Calculated properties

The etch step Cl2(g) → Cl (on the site's neighbour Si) + Cl (on the site's own Si), with the surface's Si-Si (the named bond) parted (the first reaction of Cl2 near the Si-Si dimer bond of (*O)(*Si)(*SiCl)SiCl; O inserted in one of its back bonds) on Si(100)(2×1) with two Cl atoms per dimer (one on each Si) (simulation box with 1.18 nm² in-plane area) was studied in r2SCAN+rVV10, where its scissile Cl–Cl bond length in the transition-state geometry equals 2.14 Å.